With hybrid DFT (HSE06), we obtain for V$_{5}$CaO$_{7}$ (Cmcm, orthorhombic) a total magnetic moment per atom of 0.08 Bohr magnetons per atom.